Computed values

compound & space group & system & functional & remark & result \\
\hline
tellurium & #221 & (001) surface plane, 19.2 Å thick layer & DFT-LDA & doubtful: it includes the strain energy of another functional's geometry & γ$_{surf}$ 0.3 J/m2 \\
ordered Sn$_{0.5}$Si$_{0.5}$O$_2$ & #82 & (100) surface plane, 7.9 Å thick layer & GGA-PBE & - & EA 5.4 eV \\